Fm-3m ThP(100) on R3m GeTe(11-20) by r2SCAN+rVV10 with HSE06 band edges (remark: this method failed a lab check: a barrier's change between two metals on one substrate) -> electron Schottky barrier 0.31 eV
BeMgO2/GaN heterojunction by r2SCAN with hybrid band edges (remark: a learned potential made the glass; this method failed a lab check: barrier for electrons) -> electron tunneling barrier 2.243 eV
ScB2/c-BN(001) stack by r2SCAN with HSE06 band edges (remark: this method failed its lab check) -> electron Schottky barrier 2.54 eV, hole Schottky barrier 3.24 eV
MoP(0001)/Fe2O3(0001) stack by r2SCAN+rVV10 with HSE06 band edges (remark: this method failed a lab check: a barrier's change between two metals on one substrate) -> electron Schottky barrier 1.02 eV, hole Schottky barrier 2.42 eV
TaSi2(10-10)/CaZrO3(001) stack by r2SCAN+rVV10 with HSE06 band edges (remark: this method failed a lab check: a barrier's change between two metals on one substrate) -> electron Schottky barrier 1.33 eV, hole Schottky barrier 4.31 eV
Sn/GaN(000-1) stack by r2SCAN with HSE06 band edges (remark: this method failed its lab check) -> electron Schottky barrier 0.96 eV, hole Schottky barrier 2.19 eV
Ca2Ta2O7/4H-SiC heterojunction by r2SCAN with hybrid band edges (remark: a learned potential made the glass; this method failed a lab check: barrier for electrons) -> electron tunneling barrier 0.264 eV
In(101)/Dy2O2Te(101) stack by r2SCAN+rVV10 with HSE06 band edges (remark: this method failed a lab check: a barrier's change between two metals on one substrate; 4f levels left out) -> electron Schottky barrier 0.79 eV, hole Schottky barrier 0.88 eV
YCu5 on 3C-SiC(110) by r2SCAN with HSE06 band edges (remark: this method failed its lab check) -> electron Schottky barrier 0.76 eV, hole Schottky barrier 1.46 eV
Ni3B/GaN(10-10) stack by r2SCAN with HSE06 band edges (remark: this method failed its lab check) -> electron Schottky barrier 1.03 eV, hole Schottky barrier 2.12 eV
RhSi/AlN(10-10) stack by r2SCAN with HSE06 band edges (remark: this method failed its lab check) -> electron Schottky barrier 2.58 eV, hole Schottky barrier 3.02 eV
Pt(001) on Si-ended La2SiO5(010) (X1 oxyorthosilicate structure) by r2SCAN+rVV10 with HSE06 band edges -> electron Schottky barrier 3.05 eV
CrO2(101)/SrAu2O4(110) stack by r2SCAN+rVV10 with HSE06 band edges (remark: this method failed a lab check: a barrier's change between two metals on one substrate) -> electron Schottky barrier 1.59 eV, hole Schottky barrier 1.54 eV
Hf3Si2/Si(100) stack, with segregated Er by r2SCAN with HSE06 band edges (remark: this method failed its lab check; 4f levels left out) -> electron Schottky barrier 0.21 eV, hole Schottky barrier 0.91 eV
Pm-3m NbRh3(100) on Fd-3m Si(100) by r2SCAN+rVV10 with HSE06 band edges (remark: this method failed a lab check: a barrier's change between two metals on one substrate) -> electron Schottky barrier 0.67 eV, hole Schottky barrier 0.45 eV
TaC(100)/1L-h-BN contact by r2SCAN+rVV10 with HSE06 band edges -> electron Schottky barrier 1.986 eV, hole Schottky barrier 3.635 eV
CoSi on Si(110), with segregated Pt by r2SCAN with HSE06 band edges (remark: this method failed its lab check) -> electron Schottky barrier 0.71 eV, hole Schottky barrier 0.41 eV
Fm-3m NiSi2(111) on P63/mmc SrAgP(0001) by r2SCAN+rVV10 with HSE06 band edges (remark: this method failed a lab check: a barrier's change between two metals on one substrate) -> electron Schottky barrier 0.88 eV, hole Schottky barrier 0.06 eV
YGa2/4H-SiC(000-1) stack by r2SCAN with HSE06 band edges (remark: this method failed its lab check) -> electron Schottky barrier 1.96 eV, hole Schottky barrier 1.18 eV
Ag(111)–Sr-terminated orthorhombic perovskite-type SrZrO3(010) interface by r2SCAN+rVV10 with HSE06 band edges -> electron Schottky barrier 2.62 eV
Ti2Pd3/BAs(001) stack by r2SCAN with HSE06 band edges (remark: this method failed its lab check) -> electron Schottky barrier 1.23 eV, hole Schottky barrier 0.53 eV
Ti(10-11)/ZnSe(110) stack by r2SCAN+rVV10 with HSE06 band edges (remark: this method failed a lab check: a barrier's change between two metals on one substrate) -> electron Schottky barrier 0.33 eV, hole Schottky barrier 2.01 eV
TaPd2/Si(111) stack by r2SCAN with HSE06 band edges (remark: this method failed its lab check) -> electron Schottky barrier 0.60 eV, hole Schottky barrier 0.52 eV
ZrSi2/Si(110) stack, with segregated Be by r2SCAN with HSE06 band edges (remark: this method failed its lab check) -> electron Schottky barrier 0.53 eV, hole Schottky barrier 0.59 eV
TiAl(001)/BaGeO3(001) stack by r2SCAN+rVV10 with HSE06 band edges (remark: this method failed a lab check: a barrier's change between two metals on one substrate) -> electron Schottky barrier 0.33 eV, hole Schottky barrier 5.18 eV
Ir(001)–olivine-type BeAl2O4(100) interface by r2SCAN+rVV10 with HSE06 band edges -> electron Schottky barrier 5.26 eV
Ni(111) on MgTiO3(10−14) (ilmenite structure) by r2SCAN+rVV10 with HSE06 band edges -> electron Schottky barrier 1.24 eV
Mo2N/InAlP2(110) stack by r2SCAN with HSE06 band edges (remark: this method failed its lab check) -> electron Schottky barrier 1.01 eV, hole Schottky barrier 1.23 eV
PdZn on 3C-SiC(110) by r2SCAN with HSE06 band edges (remark: this method failed its lab check) -> electron Schottky barrier 0.79 eV, hole Schottky barrier 1.43 eV
Hf on Ga2AsSb(110) by r2SCAN with HSE06 band edges (remark: this method failed a lab check: a barrier's change between two contacts on one III–V crystal; this method failed a lab check: a barrier's change between two nitrides or other such compounds on Si or Ge) -> electron Schottky barrier 0.05 eV, hole Schottky barrier 0.36 eV
La3Sn7/Ge(110) stack by r2SCAN with HSE06 band edges (remark: this method failed its lab check) -> electron Schottky barrier 0.67 eV, hole Schottky barrier -0.01 eV
substitutional P on the N site at the Pt(001)/GaN(0001) interface, 1.42·10¹⁴ at./cm² by hybrid DFT (HSE06) (remark: the cell has a built-in field; a lone dopant may differ; an idealized interface; the same calculation in r2SCAN failed its lab check on Si and Ge) -> n-type Schottky barrier height 0.88 eV, p-type SBH 2.32 eV